The reaction O-SiH2(NEt2)* + NH2 → O-SiH2(NEtCHMe)* + NH3 (hydrogen abstraction by a radical; following O-H* + SiH2(NEt2)2 → O-SiH2(NEt2)* + HNEt2; the grafted Si is bonded to one O of the surface) on α-cristobalite SiO2(101) with a single-silanol density of 4.9 nm⁻² (calculated in a cell of 1.63 square nanometers) was studied in rev-vdW-DF2//r2SCAN+rVV10 (remark: not checked against measurements; no other adsorption site was searched), where its adsorption energy prior to reaction (negative values indicate binding) equals -0.18 eV. Within r2SCAN+rVV10, the etch step (*Si)GeHF2 + H2O(g) → *SiH + GeHF2(OH)(g) (H2O breaking the last Ge-Si back bond) on (111) surface of silicon with one H atop every top-layer Si atom (simulation cell with a 1.15 nm² cross-section parallel to the surface) (remark: not checked against measurements) is found to have a pre-reaction adsorption energy, negative for a bound state of -0.30 eV, a ΔE_rxn (separated reactants → separated products) of 0.12 eV, an energy of the adsorbed products relative to the separated reactants, before desorption of -0.07 eV and a ΔE_des of the gaseous product of 0.19 eV.